Relaxed structures from a DFT study of Ga on Al's site next to a vacancy of N in AlN (P63mc)

They can include metastable forms and reference structures, such as a clean host or a free molecule. Learned potentials proposed many of the starting structures, and made any amorphous part.

A periodic cell (Al79GaN79, charge +1), relaxed in HSE06:
159
Lattice="-12.4285 0 0 6.2142 -5.3817 9.9579 -1.5536 13.4542 0" pbc="T T T"
Al -12.428 1.8 0
Al -9.32 1.795 0.004
Al -6.213 1.79 0.003
Al -3.107 1.795 0
Al -10.874 4.486 0.003
Al -7.772 4.481 0.005
Al -4.665 4.473 0.003
Al -1.555 4.479 0
Al -3.119 7.105 0.027
Al -12.426 7.175 0.006
Al -9.322 7.175 0
Al -6.227 7.166 0.004
Al -10.865 9.871 0.002
Al -7.762 9.868 0.001
Al -1.496 9.914 0.028
Al -12.419 12.568 0.003
Al -9.317 12.556 0.002
Al -6.212 12.553 0.002
Al -3.105 12.574 0.004
N -10.877 -0.9 1.9
N -7.765 -0.9 1.902
N -4.654 -0.902 1.899
N -1.552 -0.897 1.899
N -9.321 1.793 1.909
N -6.212 1.793 1.904
N -3.107 1.796 1.9
N -0.001 1.795 1.901
N -10.875 4.486 1.907
N -7.769 4.484 1.909
N -4.66 4.49 1.901
N -1.556 4.49 1.898
N -9.32 7.177 1.901
N -6.213 7.175 1.9
N -3.107 7.184 1.894
N -0.002 7.178 1.9
N -10.877 9.866 1.898
N -7.761 9.864 1.898
N -4.644 9.857 1.934
N -1.559 9.863 1.894
Al -10.877 0.897 2.488
Al -7.765 0.894 2.489
Al -4.658 0.895 2.489
Al -1.555 0.9 2.49
Al -9.322 3.587 2.492
Al -6.213 3.586 2.489
Al -3.108 3.587 2.49
Al -0.003 3.588 2.486
Al -10.873 6.282 2.487
Al -7.769 6.28 2.489
Al -4.669 6.277 2.499
Al -1.546 6.277 2.496
Al -9.318 8.972 2.488
Al -6.216 8.966 2.496
Al -3.101 8.968 2.517
Al 0.008 8.967 2.497
Al -10.873 11.661 2.491
Al -7.764 11.659 2.491
Al -4.657 11.665 2.497
Al -1.556 11.67 2.499
N -9.322 -1.792 4.391
N -6.213 -1.793 4.391
N -3.106 -1.795 4.393
N -0.002 -1.796 4.392
N -7.768 0.897 4.394
N -4.661 0.896 4.39
N -1.556 0.895 4.389
N 1.551 0.895 4.391
N -9.324 3.59 4.41
N -6.213 3.589 4.394
N -3.109 3.588 4.39
N -0.006 3.588 4.387
N -7.766 6.282 4.392
N -4.658 6.282 4.393
N -1.556 6.282 4.389
N 1.551 6.286 4.388
N -9.32 8.974 4.387
N -6.212 8.971 4.393
N -3.101 8.967 4.402
N -0.002 8.974 4.39
Al -7.766 -0.9 4.978
Al -4.66 -0.897 4.981
Al -1.555 -0.897 4.983
Al 1.553 -0.901 4.98
Al -9.324 1.782 4.96
Al -6.211 1.792 4.976
Al -3.108 1.793 4.978
Al -0.006 1.791 4.972
Al -7.759 4.492 4.961
Al -4.658 4.486 4.98
Al -1.559 4.486 4.977
Al 1.538 4.494 4.954
Al -9.321 7.183 4.972
Al -6.212 7.18 4.982
Al -3.106 7.175 4.991
Al -0.004 7.181 4.979
Al -7.766 9.869 4.98
Al -4.659 9.868 4.986
Al -1.551 9.868 4.992
Al 1.555 9.869 4.98
N -6.213 -3.585 6.881
N -3.106 -3.588 6.884
N 0.001 -3.588 6.887
N 3.107 -3.587 6.88
N -7.769 -0.893 6.882
N -4.66 -0.896 6.882
N -1.554 -0.898 6.882
N 1.553 -0.896 6.882
N -6.216 1.796 6.88
N -3.109 1.795 6.88
N -0.003 1.791 6.872
N 3.102 1.796 6.89
N -7.771 4.488 6.89
N -4.665 4.486 6.883
N -1.557 4.486 6.876
N 1.541 4.492 6.873
N -9.319 7.18 6.872
N -6.214 7.176 6.883
N -3.107 7.175 6.887
N -0.002 7.178 6.877
Al 3.094 3.596 7.31
Al -6.213 -1.792 7.468
Al -3.108 -1.794 7.472
Al -0.003 -1.795 7.472
Al 3.106 -1.794 7.467
Al -7.762 0.895 7.461
Al -4.659 0.896 7.468
Al -1.559 0.894 7.467
Al 1.539 0.892 7.461
Al -6.209 3.584 7.462
Al -3.108 3.588 7.466
Al -0.014 3.58 7.455
Al -7.77 6.294 7.461
Al -4.66 6.281 7.471
Al -1.553 6.279 7.47
Al 1.554 6.296 7.455
Al -6.213 8.974 7.47
Al -3.107 8.97 7.475
Al 0 8.971 7.472
Al 3.108 8.976 7.466
N -0.007 3.562 9.348
N 1.573 6.297 9.348
N -4.662 -4.482 9.371
N -1.554 -4.486 9.375
N 1.557 -4.488 9.372
N 4.664 -4.478 9.367
N -6.216 -1.786 9.37
N -3.11 -1.794 9.374
N -0.002 -1.794 9.373
N 3.106 -1.789 9.369
N -4.666 0.901 9.371
N -1.557 0.892 9.37
N 1.55 0.902 9.364
N 4.651 0.915 9.366
N -6.231 3.588 9.366
N -3.106 3.588 9.368
N -7.773 6.28 9.364
N -4.662 6.278 9.372
N -1.548 6.275 9.369
Ga 1.625 4.444 9.936

A periodic cell (Al79GaN79, net moment 1 μB), relaxed in HSE06:
159
Lattice="-12.4285 0 0 6.2142 -5.3817 9.9579 -1.5536 13.4542 0" pbc="T T T"
Al -9.324 1.801 0.005
Al -6.217 1.798 0.008
Al -3.103 1.796 0.004
Al -4.658 4.484 0.001
Al -1.549 4.485 0
Al -6.21 7.17 0.003
Al -3.098 7.171 0.008
Al -7.771 9.867 0.008
Al -1.545 9.865 0.009
Al -9.328 12.561 0.008
Al -3.11 12.555 0.003
N -9.221 7.233 1.818
N -10.875 -0.894 1.901
N -7.771 -0.891 1.908
N -4.656 -0.892 1.902
N -1.549 -0.898 1.903
N -9.322 1.804 1.909
N -6.216 1.796 1.907
N -3.102 1.795 1.904
N -0.001 1.795 1.899
N -10.874 4.469 1.89
N -7.769 4.487 1.899
N -4.658 4.482 1.903
N -1.551 4.484 1.901
N -6.191 7.175 1.902
N -3.096 7.172 1.907
N -0.009 7.184 1.893
N -10.872 9.867 1.901
N -7.756 9.884 1.906
N -4.652 9.867 1.901
N -1.54 9.865 1.912
Al -10.875 0.901 2.489
Al -7.772 0.904 2.493
Al -4.659 0.9 2.488
Al -1.55 0.896 2.49
Al -9.329 3.603 2.5
Al -6.216 3.591 2.489
Al -3.103 3.589 2.491
Al 0.004 3.593 2.486
Al -7.749 6.284 2.471
Al -4.649 6.277 2.491
Al -1.541 6.277 2.489
Al -9.307 8.983 2.473
Al -6.208 8.971 2.484
Al -3.099 8.967 2.489
Al 0.012 8.957 2.502
Al -10.877 11.66 2.49
Al -7.765 11.671 2.489
Al -4.659 11.66 2.488
Al -1.549 11.658 2.493
Ga -10.79 6.325 2.574
N -9.325 -1.802 4.392
N -6.219 -1.791 4.391
N -3.107 -1.796 4.388
N 0.009 -1.808 4.393
N -7.78 0.909 4.394
N -4.663 0.899 4.389
N -1.551 0.893 4.391
N 1.553 0.898 4.391
N -9.361 3.632 4.409
N -6.226 3.592 4.39
N -3.108 3.589 4.393
N -0.005 3.59 4.387
N -7.775 6.277 4.379
N -4.663 6.278 4.392
N -1.553 6.273 4.39
N 0.02 8.914 4.41
N -9.327 8.966 4.38
N -6.215 8.97 4.387
N -3.103 8.966 4.392
Al -9.337 7.167 4.926
Al -7.773 -0.893 4.978
Al -4.661 -0.897 4.976
Al -1.55 -0.906 4.975
Al 1.555 -0.898 4.982
Al -9.334 1.811 4.984
Al -6.218 1.796 4.977
Al -3.107 1.792 4.976
Al 0.001 1.792 4.979
Al -7.779 4.489 4.983
Al -4.666 4.484 4.977
Al -1.552 4.485 4.987
Al -6.217 7.178 4.977
Al -3.109 7.175 4.982
Al -1.544 9.847 4.984
Al -7.767 9.866 4.975
Al -4.659 9.865 4.977
Al 1.552 9.857 4.984
Al 1.498 4.51 5.051
Al -0.005 7.115 5.053
N -9.343 7.163 6.839
N -6.219 -3.593 6.875
N -3.11 -3.591 6.878
N -0.003 -3.587 6.883
N 3.103 -3.589 6.883
N -7.768 -0.898 6.877
N -4.661 -0.9 6.874
N -1.554 -0.903 6.872
N 1.554 -0.897 6.882
N -6.214 1.794 6.876
N -3.105 1.794 6.876
N 0.002 1.791 6.876
N 3.11 1.791 6.882
N -7.772 4.482 6.882
N -4.666 4.487 6.874
N -1.552 4.487 6.885
N 1.553 4.452 6.939
N -6.225 7.174 6.877
N -3.115 7.174 6.883
N -0.03 7.191 6.94
Al -6.215 -1.796 7.465
Al -3.108 -1.796 7.465
Al -0.001 -1.793 7.469
Al 3.109 -1.793 7.47
Al -7.765 0.894 7.468
Al -4.66 0.896 7.46
Al -1.549 0.89 7.456
Al 1.556 0.897 7.472
Al -6.215 3.587 7.468
Al -3.111 3.592 7.458
Al -0.012 3.574 7.493
Al 3.116 3.575 7.491
Al -7.78 6.275 7.461
Al -4.67 6.279 7.469
Al -1.573 6.276 7.495
Al 1.535 6.268 7.457
Al -6.217 8.969 7.468
Al -3.11 8.969 7.473
Al -0.007 8.983 7.49
Al 3.1 8.962 7.459
N -1.538 0.89 9.348
N -3.107 3.604 9.349
N -4.661 -4.482 9.369
N -1.556 -4.481 9.374
N 1.553 -4.475 9.385
N 4.66 -4.49 9.362
N -6.213 -1.793 9.365
N -3.107 -1.791 9.364
N 0.001 -1.793 9.37
N 3.11 -1.793 9.37
N -4.652 0.901 9.354
N 1.561 0.897 9.371
N 4.668 0.896 9.367
N -6.211 3.588 9.367
N -0.005 3.584 9.385
N 3.117 3.584 9.387
N -7.773 6.278 9.364
N -4.666 6.282 9.37
N -1.562 6.281 9.386
N 1.554 6.279 9.367
Al -3.089 1.803 9.913
Al -6.215 -3.586 9.955
Al -4.658 -0.887 9.954
Al -1.554 -0.896 9.954
Al -6.201 1.791 9.957
Al -4.66 4.486 9.955
Al 1.557 4.484 9.957
Al -6.219 7.178 9.957
Al 0 7.178 9.957

A periodic cell (Al79GaN79, charge -1), relaxed in HSE06:
159
Lattice="-12.4285 0 0 6.2142 -5.3817 9.9579 -1.5536 13.4542 0" pbc="T T T"
Al -12.422 1.814 0.019
Al -9.322 1.803 0
Al -3.113 1.796 0.002
Al -6.233 7.164 0.012
Al -3.11 7.163 0.007
Al -7.785 9.858 0.012
Al -1.542 9.861 0.016
Al -12.418 12.562 0.012
N -0.166 7.267 1.737
N -10.87 -0.887 1.91
N -7.769 -0.898 1.897
N -4.667 -0.901 1.896
N -1.558 -0.884 1.897
N -9.319 1.801 1.9
N -6.216 1.792 1.895
N -3.115 1.797 1.903
N 0.004 1.816 1.921
N -10.876 4.477 1.87
N -7.771 4.483 1.897
N -4.666 4.481 1.9
N -1.553 4.486 1.894
N -9.318 7.181 1.869
N -6.232 7.165 1.908
N -3.144 7.169 1.903
N -10.881 9.862 1.896
N -7.792 9.858 1.916
N -4.673 9.866 1.894
N -1.569 9.891 1.911
Al -10.872 0.909 2.494
Al -7.772 0.898 2.483
Al -4.664 0.894 2.483
Al -1.551 0.91 2.483
Al -9.339 3.609 2.488
Al -6.223 3.589 2.488
Al -3.103 3.594 2.485
Al 0.023 3.628 2.514
Al -7.802 6.28 2.492
Al -4.68 6.276 2.493
Al -1.568 6.291 2.466
Al -9.347 8.93 2.513
Al -6.227 8.963 2.484
Al -3.116 8.968 2.478
Al -0.02 8.969 2.471
Al -10.876 11.651 2.488
Al -7.774 11.65 2.487
Al -4.661 11.66 2.477
Al -1.559 11.673 2.487
Ga -11.03 6.369 2.605
N -9.32 -1.812 4.389
N -6.223 -1.819 4.386
N -3.105 -1.793 4.381
N 0.001 -1.794 4.389
N -7.769 0.89 4.385
N -4.661 0.891 4.383
N -1.539 0.915 4.387
N 1.556 0.898 4.393
N -9.319 3.59 4.387
N -6.214 3.588 4.39
N -3.092 3.591 4.385
N 0.063 3.653 4.424
N -7.771 6.274 4.391
N -4.659 6.279 4.392
N -1.546 6.277 4.376
N -9.35 8.88 4.425
N -6.219 8.964 4.389
N -3.11 8.969 4.383
N 0.003 8.962 4.38
Al 0.101 7.115 4.861
Al -7.77 -0.91 4.968
Al -4.666 -0.91 4.966
Al -1.549 -0.89 4.97
Al 1.556 -0.901 4.975
Al -9.324 1.801 4.974
Al -6.216 1.792 4.968
Al -3.102 1.796 4.968
Al 0.02 1.829 4.982
Al -7.779 4.491 4.985
Al -4.653 4.485 4.968
Al -1.53 4.496 4.981
Al -6.219 7.171 4.981
Al -3.093 7.175 4.973
Al -7.79 9.827 4.981
Al 1.553 9.838 4.983
Al -4.663 9.863 4.971
Al -1.549 9.854 4.97
Al 1.647 4.581 5.109
Al -9.362 7.044 5.109
N 0.022 7.16 6.828
N -6.205 -3.583 6.88
N -3.105 -3.592 6.874
N 0.005 -3.594 6.873
N 3.114 -3.593 6.886
N -7.768 -0.911 6.863
N -4.659 -0.9 6.862
N -1.554 -0.904 6.869
N 1.554 -0.901 6.876
N -6.219 1.792 6.865
N -3.107 1.792 6.864
N -0.008 1.781 6.88
N 3.108 1.783 6.87
N -7.77 4.486 6.886
N -4.651 4.486 6.863
N -1.548 4.477 6.881
N -6.196 7.172 6.884
N -3.092 7.173 6.875
N 1.555 4.403 7.001
N -9.251 7.211 7.001
Al -7.776 0.881 7.441
Al -4.66 0.895 7.446
Al -6.209 3.596 7.443
Al -1.528 6.276 7.449
Al 1.59 6.256 7.405
Al 0.009 8.946 7.446
Al -6.21 -1.793 7.459
Al -3.108 -1.797 7.459
Al 0.001 -1.8 7.461
Al 3.105 -1.799 7.466
Al -1.559 0.888 7.461
Al 1.55 0.896 7.467
Al -3.105 3.586 7.46
Al -0.013 3.561 7.503
Al 3.126 3.56 7.509
Al -7.734 6.275 7.511
Al -4.644 6.277 7.465
Al -6.212 8.967 7.472
Al -3.102 8.966 7.462
Al 3.125 8.991 7.504
N -4.675 0.903 9.331
N 4.632 0.878 9.322
N -6.21 3.614 9.324
N -4.662 -4.48 9.375
N -1.555 -4.484 9.365
N 1.554 -4.492 9.358
N 4.666 -4.461 9.401
N -6.215 -1.787 9.355
N -3.111 -1.791 9.355
N -0.004 -1.797 9.363
N 3.101 -1.794 9.367
N -1.566 0.889 9.357
N 1.541 0.896 9.368
N -3.115 3.586 9.355
N -0.022 3.575 9.399
N 3.123 3.576 9.4
N -7.749 6.275 9.402
N -4.654 6.282 9.368
N -1.549 6.273 9.361
N 1.556 6.277 9.355
Al 0.002 -3.592 9.949
Al 4.662 -0.897 9.95
Al -6.247 1.809 9.874
Al 1.549 4.482 9.939
Al 0.009 7.165 9.946
Al 3.107 7.179 9.941
Al -4.665 -0.877 9.954
Al -1.561 -0.898 9.955
Al 1.548 -0.897 9.956
Al -3.128 1.788 9.953
Al -4.662 4.481 9.951
Al -3.1 7.174 9.952
